RPBE//rev-vdW-DF2 predicts that the reaction NiCp2* → Ni(cyclo[CCHCHCHCH])(Cp)* + H* on Ni/Si-terminated NiSi(111) precovered with 5.2 CH3 per nm² (1.54 nm² surface supercell) (remark: the barrier may be too high, as the path starts above the reactants' lowest state; the layer rearranges into a higher form than its reference, and a lower one may exist; the reactant is unbound in this method, so this means little) has an energy barrier for the surface reaction from the adsorbed initial state of 1.47 eV.

r2SCAN+rVV10//rev-vdW-DF2 predicts that the dissociation of adsorbed H2O into adsorbed OH and H on AlCl-precovered Al/Rh-terminated RhAl(110) (3.0 AlCl/nm²) (1.01 nm² surface supercell) (remark: the same calculation in rev-vdW-DF2 missed its lab check on clean surfaces' barriers; the search may have missed a lower arrangement of the layer) has an energy barrier for the surface reaction from the adsorbed initial state of 0.68 eV, an E_TS − E(separately adsorbed products) of 1.28 eV and a ΔE_a,app (covered − clean), with gas-phase reference states of -0.11 eV.

r2SCAN ΔSCF on r2SCAN+rVV10 geometries gives a C atom (in C2H5Al; bonded to 3 H and Al) of the adsorbed product of the step O-AlMe2* + O → O-AlMe(CH2)* + OH (earlier: AlMe3 monomer binds at O-H and loses Me as CH4) on hydroxylated α-Al2O3(0001) surface with 15.3 bridging OH groups per nm² (adsorption density 0.73 nm⁻²) (remark: its lab check passed, but had no case like this; the product may have lower forms) a C 1s core ionization energy (relative to the vacuum level of the surface with no adsorbate, calibrated using one experimental peak) of 287.59 eV.

RPBE predicts that Cr at the coincidence interface of Cu(111) with N-terminated TiN(111) (one solute atom per 0.66 nm², matched at 4:3 surface cells, rotated by 30°, TiN strained by -2.4% and -2.4%) (remark: the same calculation in r2SCAN missed its lab check; an idealized interface, with no sites tried inside the TiN; the two sides sheared, so it depends on the coverage) has a Rice-Wang ΔW_sep per solute, solute retained on the cleaved Cu surface (< 0 embrittling) of 1.38 eV.

PBEsol gives random substitution of iridium by fluorine in Ir (space group Fm-3m) (2.9 defects per 100 lattice sites) (remark: many defects may have changed form on relaxing; not fully relaxed) a typical d_NN(F–F) of 4.24 Å, a typical separation of F from its nearest Ir neighbour of 2.30 Å and a typical d_NN(Ir–Ir) of 2.69 Å.

HSE06 on r2SCAN geometries predicts that an In atom (bonded to 5 O; 3.10 Å from the defect) at interstitial H (charge -1; as a hydroxyl; nearest metals Ga at 2.5 Å, In at 2.7 Å, In at 2.8 Å, In at 3.0 Å and In at 3.1 Å) in amorphous InGaO_x (In/Ga = 2/1) (remark: such values missed their lab check, which had only other elements; a learned potential made the glass; it may ionize in a larger cell; metals trap two of the electrons, and in HSE06 such forms are almost never as stable as charge +1; includes a lasting rearrangement of the glass) has a C_Q (e²qQ/h) of ¹¹⁵In of -174 MHz.

HSE06 on r2SCAN geometries gives an O atom (bonded to 2 In and 1 Ga; 3.12 Å from the defect) at interstitial H (charge -1; as a hydroxyl; nearest metals Zn at 2.4 Å, In at 2.7 Å, In at 3.1 Å, Ga at 3.1 Å and Ga at 3.2 Å) in amorphous oxide with a metal composition of In:Ga:Zn = 4:1:1 (remark: such values missed their lab check; a learned potential made the glass; it may ionize in a larger cell; metals trap two of the electrons, and in HSE06 such forms are almost never as stable as charge +1; includes a lasting rearrangement of the glass) an electric quadrupole coupling constant C_Q of the O-17 nucleus of 6.27 MHz.

HSE06 (partly with r2SCAN force constants) + T-matrix gives a substitutional Hf impurity at the Ge site in zincblende GeSi (space group F-43m) (ordered host, charge-neutral defect with hafnium relaxed off-center) (remark: not checked against measurements; from a small supercell, whose images affect the defect strongly; the real, disordered material conducts heat much less well) a frequency of the lowest phonon-scattering resonance, sharp or broad, determined from scattering phase shifts of 1.3 THz.

r2SCAN predicts that a Zn atom (neighbours O at 1.91, 2.00 and 2.05 Å; H at 1.62 Å; nearest metal Zn at 2.82 Å; 1.62 Å from the defect) at an O vacancy holding two H (charge 0; as two H on metals; the missing O was bonded to 2 Ga and 1 Zn; nearest metals Ga at 1.7 Å, Ga at 2.0 Å, Zn at 2.4 Å, Zn at 3.0 Å and Zn at 3.3 Å) in amorphous Ga-Zn oxide (Ga:Zn = 1:1) (remark: such values missed their lab check; a learned potential made the glass) has a ⁶⁷Zn quadrupolar coupling constant C_Q of -17.2 MHz and an asymmetry η_Q of the quadrupole coupling tensor of 0.24.

PBEsol on HSE06 geometries gives Ga on the As site complexed with a substitutional Te impurity at the As site in GaAs (charge 0, spin 1/2, about Cs symmetry, nucleus: Ga with 1 Ga at 2.39 Å, 2 As at 2.44 Å and 1 Te at 2.77 Å, 2.39 Å from the atom with the most spin) (remark: the isotropic part lacks core polarization) a gallium-69 contact hyperfine constant of 183 MHz and a Ga-69 dipolar hyperfine constant A_dip (A∥ = A_iso + 2A_dip) of 9.41 MHz.

HSE06 ΔSCF on r2SCAN+rVV10 geometries gives a C atom (in C2H5; bonded to 2 H and C, and to Si of the surface) of reacted AlEt3 (split into C4H10AlF (with F from the slab, on F) and C2H5 (on Si)) on β-phase Si3N4(0001) with F and NH densities of 6.0 and 6.0 per nm² (adsorption density 0.67 nm⁻²) (remark: its lab check passed, but had no case like this; other products may be lower) a C 1s core ionization energy (relative to the vacuum level of the surface with no adsorbate, calibrated using one experimental peak) of 289.42 eV.

r2SCAN predicts that C on N's site next to Ca on Al's site in wurtzite AlN (space group P63mc) (charge 0) has a ⟨q_Bader⟩ over 3 Al atoms at 2.3 Å from the defect centre of 2.37 e, a net Bader charge of one nitrogen atom located 2.8 Å from the centre of the defect of -2.31 e, a Bader charge of one N atom 2.9 Å from the defect center (lower value of the 2 types at that distance) of -2.39 e, an average Bader charge of 2 N atoms 2.9 Å from the defect center (higher-valued of 2 types at that distance) of -2.29 e, a net Bader charge of one nitrogen atom located 3.2 Å from the centre of the defect of -2.40 e and a ⟨q_Bader⟩ over 2 Al atoms at 3.4 Å from the defect centre of 2.40 e.

r2SCAN predicts that an O atom (of a hydroxyl; neighbours Ga at 1.88 Å (which has 5 O), Zn at 1.90 Å (4 O); H at 0.989 Å; 0.99 Å from the defect) at interstitial H (charge +1; as a hydroxyl; nearest metals Ga at 2.4 Å, Zn at 2.5 Å, Zn at 2.6 Å, Ga at 2.7 Å and Ga at 3.0 Å) in amorphous GaZnO_x (Ga/Zn = 2/1) (remark: such values missed their lab check; a learned potential made the glass; includes a lasting rearrangement of the glass) has an electric quadrupole coupling constant C_Q of the O-17 nucleus of 6.31 MHz and an asymmetry η_Q of the quadrupole coupling tensor of 0.41.

ωB97M-V//r2SCAN+rVV10 gives the ligand transfer F* + Ga(CH3)3 → CH3* + GaF(CH3)2, which hands CH3 to a top Zr atom (originally bonded to 5 F and 3 O) on F-terminated m-ZrO2(-111) (18.0 F nm⁻²) (surface unit cell of 1.33 nm²) (remark: not checked against measurements; the starting site has a lower form; the surface is metastable, as it has a lower form) a lowest bound-state energy found, referenced to the separated reactants of -1.10 eV and a ΔE_r from the lowest-energy bound state found to the separated products of 2.06 eV.

B3LYP-D4/C-PCM with no outer waters gives [Bi(C6H4O2)(OH)(H2O)2]⁰(aq) (roughly square pyramidal, singlet, ligand bound by 2 phenolic O; ligand, in any protonation state: catecholate) a shortest bond length from Bi to the ligand's phenolic O of 2.206 Å, a longest bond length from Bi to the ligand's phenolic O of 2.216 Å, a Bi–O(hydroxide) bond distance of 2.154 Å, a r_min(Bi–O_water) of 2.674 Å and a longest Bi–O(H2O) bond of 2.693 Å.

HSE06 ΔSCF on r2SCAN geometries predicts that a substitutional C impurity at the O site complexed with a substitutional Ta impurity at the Hf site in monoclinic HfO2 (space group P2_1/c) (charge -1, on the O site with 4 Hf at 2.14 to 2.25 Å, atom: C with 1 Ta at 1.96 Å and 3 Hf at 2.17 to 2.22 Å, part of the defect) (remark: such values missed their lab check) has a C 1s core-level shift with respect to the carbon interstitial in the +4 charge state of -11.75 eV.

r2SCAN predicts that an O atom (bonded to 4 In; to 3 In without the defect; 2.64 Å from the defect) at interstitial H (charge -1; as H on metal; nearest metals In at 2.0 Å, In at 2.1 Å, In at 2.4 Å, In at 2.8 Å and In at 3.3 Å) in In2O3 with an amorphous structure (remark: such values missed their lab check; a learned potential made the glass; usually not the lowest form at this charge; the sign means little, as η is near 1) has an electric quadrupole coupling constant C_Q of the O-17 nucleus of -3.17 MHz and an asymmetry η_Q of the quadrupole coupling tensor of 0.93.

r2SCAN with semicore states predicts that an In atom (bonded to 5 O at 2.04 to 2.19 Å) in amorphous InGaO_x (In/Ga = 1/5) (defect-free, melt-quenched sample 5) (remark: such values missed their lab check, which had only other elements; a learned potential made the glass) has a C_Q (e²qQ/h) of ¹¹⁵In of -177 MHz.

r2SCAN gives an O atom (bonded to 1 In and 2 Zn; 3.42 Å from the defect) at an O vacancy holding two H (charge 0; as two H on metals; the missing O was bonded to 2 In and 2 Zn; nearest metals In at 2.1 Å, Zn at 2.2 Å, Zn at 2.4 Å, In at 2.8 Å and Zn at 3.0 Å) in amorphous InZnO_x (In/Zn = 1/2) (remark: such values missed their lab check; a learned potential made the glass; includes a lasting rearrangement of the glass) an electric quadrupole coupling constant C_Q of the O-17 nucleus of 4.79 MHz and an asymmetry η_Q of the quadrupole coupling tensor of 0.17.

binary-encounter-Bethe (BEB) theory on G0W0 levels//ωB97X-D3(BJ) gives gaseous Co(allyl) (name: (allyl)cobalt) (remark: not checked against measurements) a total cross section for ionization by electron impact at 50 eV of 12.9 Å², a total cross section for ionization by electron impact at 70 eV of 13.6 Å², a total cross section for ionization by electron impact at 100 eV of 13.5 Å², a total cross section for ionization by electron impact at 200 eV of 11.2 Å², a total cross section for ionization by electron impact at 500 eV of 7.04 Å² and a total cross section for ionization by electron impact at 1000 eV of 4.41 Å².

r2SCAN+rVV10 predicts that the reaction SiH3* → SiH2* + H* (further dissociation; following SiH3(NiPr2) → SiH3* + NiPr2*; the grafted Si is bonded to no atom of the surface) on TiN(100) clean surface (surface cell area 1.16 nm²) has a zero-point correction to the activation barrier of -0.08 eV and a ZPE(final state) − ZPE(initial state) of -0.03 eV.

ωB97X-D3(BJ) predicts that gaseous Hf(NMe2)3(O2CH)⁻ (doublet, anion of: tris(dimethylamido)(formato)hafnium) (remark: the ion is at best metastable) has a net Hirshfeld charge on the Hf atom of 0.74 e, a lowest charge on any dimethylamino ligand from Hirshfeld population analysis of -0.34 e, a most positive Hirshfeld fragment charge of a dimethylamido (NMe2) ligand of -0.29 e, a q_Hirshfeld(O₂CH) of -0.80 e, a spin population (Hirshfeld) of the hafnium atom of 0.07 and a minimum Hirshfeld fragment spin population ρ_s among the NMe₂ ligands of 0.00.

binary-encounter-Bethe (BEB) theory on G0W0 levels//ωB97X-D3(BJ) predicts that gaseous Ca(allyl) (name: (allyl)calcium) (remark: this method missed its lab check) has a maximum total electron ionization cross section σ_max of 13.4 Å².

harmonic transition-state theory on optB88-vdW//rev-vdW-DF2 gives the reaction AlH2(dmap)* → AlH(dmap)* + H* on Ni(111) (dmap: 1-dimethylamino-2-propoxide) (remark: the same calculation in rev-vdW-DF2 missed its lab check on barriers; no saddle, as the path falls straight to the products; further bonds break past the saddle) a log10 of the forward rate constant in s⁻¹ at 200 °C of 7.3, a log10 of the forward rate constant in s⁻¹ at 300 °C of 8.3, a log10 of the forward rate constant in s⁻¹ at 400 °C of 9.0 and a log10 of the fraction of gas-phase collisions with the surface that lead to reaction at 300 °C of 0.0.

r2SCAN+rVV10 predicts that polar orthorhombic (Pca21) ZrO2 with Na on 6.25% of the cation sites and compensating vacancies on 4.69% of the O sites (stress-free, one quasi-random Zr30Na2O61 cell) (remark: not checked against measurements) has a lattice parameter a of 5.246 Å, a unit-cell dimension along the b axis of 5.069 Å and a cell length c of 5.133 Å.

rev-vdW-DF2 predicts that CH3C(C)NH2 adsorbed on Pt(111) has a shortest interfacial C–Pt bond, adsorbate C to surface Pt of 2.00 Å, a longest carbon-carbon bond length in the adsorbate of 1.49 Å, a C-H bond length of the adsorbed species of 1.10 Å, a C-N bond length of the adsorbed species of 1.33 Å and a N-H bond length of the adsorbed species of 1.02 Å.

RPBE//r2SCAN+rVV10 predicts that the etch step *PdBr + *Br → PdBr2(g) (the Pd is an adatom, and takes Br from the terrace) on Pd(111) with 1.0 Br per nm² on its terrace (1.05 nm² cell) (remark: not checked against measurements; another form of the site takes a further ligand with no barrier; its electronic state is in doubt) has a ΔE_rxn before desorption of the products of -0.11 eV and a reaction energy, final state the adsorbed product in its most stable form found of -0.14 eV.

HSE06 on r2SCAN geometries gives a Ga atom (bonded to 5 O; 2.66 Å from the defect) at interstitial H (charge -1; as a hydroxyl; nearest metals Ga at 2.3 Å, Ga at 2.5 Å, Ga at 2.7 Å, Ga at 2.8 Å and Ga at 3.0 Å) in Ga2O3 with an amorphous structure (remark: such values missed their lab check; a learned potential made the glass; metals trap two of the electrons; includes a lasting rearrangement of the glass; the sign means little, as η is near 1) a ⁷¹Ga C_Q of 9.8 MHz.

r2SCAN gives a substitutional Au impurity at the Ge site in alpha-quartz GeO2 a Bader charge on Au for defect charge state q = +4 of 1.38 e, a Bader charge on Au for defect charge state q = +3 of 1.18 e, a Bader charge on Au for defect charge state q = 0 of 1.36 e, a Bader charge on Au for defect charge state q = -1 of 1.19 e and a Bader charge on Au for defect charge state q = -3 of 0.75 e.

r2SCAN gives ZrO2 in the monoclinic P21/c phase, Al substituting on 3.12% of cation sites and Cl on 1.56% of anion sites (σ = 0, single SQS configuration, Zr31AlO63Cl) (remark: not checked against measurements) a mean high-frequency relative permittivity of 4.81.

r2SCAN ΔSCF on HSE06 geometries predicts that an O atom (bonded to 1 Al at 1.74 Å and 1 Zr at 1.89 Å with an angle of 127°; bonded to the added Al; 0.5 Å into the orthorhombic Hf0.5Zr0.5O2 from the interface) at an O vacancy with 2 Al in place of Hf and Zr beside it (charge 0; 1.1 Å into the orthorhombic Hf0.5Zr0.5O2 from the interface) in a stack of orthorhombic Hf0.5Zr0.5O2(100) on amorphous SiO2 (remark: atoms' shifts narrowly missed their lab check; one small model of the interface; the alloy is an ordered stand-in) has an O 1s core-level shift vs. the average line in pristine orthorhombic Hf0.5Zr0.5O2 of -0.78 eV.

TASK predicts that a vacant Al site near the interface of Si3N4 on both polar faces of Al0.25Ga0.75N (Al0.25Ga0.75N side of interface 2, the N-face (000-1) of Al0.25Ga0.75N facing Si3N4, 3.9 Å in, 4 N neighbours) (remark: one site in one model; shallow levels aren't counted; a nearby site is lower; a lower state of another sort isn't counted; the defect moves or rebonds away from this site) has a thermodynamically stable charge state for E_F at the Al0.25Ga0.75N valence band maximum of 3 e and a lowest-energy charge state with the Fermi level at the Al0.25Ga0.75N CBM of -3 e.